Simulation summary

GaN(0001), with OH on three in four of the top Ga atoms and H2O on the rest, recoil ejection of H2O from the surface, kick along the outward normal to the group H2O as a whole, which has 1 O-Ga bond to the surface and whose O lies 0.52 Å below the highest atom, 1.05 nm² cell at 0 K, one trajectory after a recoil of 2.574 eV; r²SCAN molecular dynamics (remark: may be off, as the trajectory didn't conserve energy well); kinetic energy of H$_{2}$O along the surface normal at t = 10.3 fs: 1.88 eV; kinetic energy of H$_{2}$O along the surface normal at t = 23.8 fs: 1.16 eV; kinetic energy of H$_{2}$O along the surface normal at t = 38.8 fs: 0.86 eV; kinetic energy of H$_{2}$O along the surface normal at t = 56.8 fs: 0.65 eV; kinetic energy of H$_{2}$O along the surface normal at t = 76.3 fs: 0.52 eV
rearranged form of amorphous HfO2 with F, then modified (added HF: 1.7 per nm²), recoil ejection of H2O from the surface, recoil: 1.717 eV to whole H$_{2}$O, direction: outward normal, surface attachment: 1 O-Hf bond, depth of group's O below highest atom: 0.58 Å, cell: 1.19 nm², temperature: 0 K, one trajectory; r²SCAN molecular dynamics (remark: may be off, as the trajectory didn't conserve energy well; a learned potential made the glass); kinetic energy of H$_{2}$O along the surface normal at t = 13.3 fs: 1.25 eV; kinetic energy of H$_{2}$O along the surface normal at t = 28.3 fs: 0.77 eV; kinetic energy of H$_{2}$O along the surface normal at t = 47.8 fs: 0.47 eV; kinetic energy of H$_{2}$O along the surface normal at t = 71.8 fs: 0.33 eV